Simulation summary

[DFT (r2SCAN)] ZrNiAg2 (No. 47): energy of formation = -0.20 eV/atom
[r²SCAN+U] Cu5O4 (No. 12): energy of formation = -0.68 eV/atom
[DFT (r2SCAN)] Cu2Mg3ZnO6 (C2/m): energy of formation = -1.96 eV/atom
[DFT (r2SCAN)] Y3MoN5 (Pbcm): energy of formation = -1.37 eV/atom
[DFT (r2SCAN)] Mn11Pd21 (No. 123): energy of formation = -0.44 eV/atom
[DFT (r2SCAN)] Ba3Pb2(BO3)3Cl (C2221): energy of formation = -2.60 eV/atom
[revTPSS] Co12Rh3Pt (Imm2): energy of formation = 0.00 eV/atom
[r²SCAN+rVV10] Nb2Te5 (No. 63): energy of formation = -0.32 eV/atom
[DFT (r2SCAN)] Ba2MoO4 (I4/mmm): energy of formation = -2.71 eV/atom
[r²SCAN+rVV10] K7Mg3Os2Ta2O12F9 (No. 129): energy of formation = -2.82 eV/atom
[DFT (r2SCAN)] Ca5CAs2 (No. 166): energy of formation = -0.68 eV/atom
[DFT (r2SCAN)] caesium germanium iodide (No. 19): energy of formation = -0.92 eV/atom
[DFT (r2SCAN)] SbO(AsO4) (No. 19): energy of formation = -1.39 eV/atom
[r²SCAN+rVV10] Ag3RuCl6 (No. 163): energy of formation = -0.72 eV/atom
[DFT (r2SCAN)] In3O4 (P-3): energy of formation = -1.71 eV/atom
[DFT (r2SCAN)] Sc3RhB2 (No. 47): energy of formation = -0.76 eV/atom
[DFT (r2SCAN)] Zn3N2 (R-3m), no spin: energy of formation = -0.03 eV/atom; vs experimental value: Zn3N2 (cubic D5_3 type, Ia-3): formation enthalpy = -22.2 kJ/mol, or -0.046 eV/atom (298 K)
[DFT (r2SCAN)] Ba2Al2Se5 (I-42m): energy of formation = -1.51 eV/atom
[r²SCAN+rVV10] Cs2ErInBr6 (No. 15): energy of formation = -1.87 eV/atom
[DFT (r2SCAN)] FeIr4Al2B (No. 38): energy of formation = -0.56 eV/atom
[DFT (r2SCAN)] Nb3Mo2C (No. 11): energy of formation = -0.28 eV/atom
[r²SCAN+U] BaNiInO4 (P-1): energy of formation = -1.91 eV/atom
[r²SCAN+rVV10] Zn4As2Se (No. 123): energy of formation = -0.14 eV/atom
[HSE06+D3] La2FeS4 (No. 2): energy of formation = -2.00 eV/atom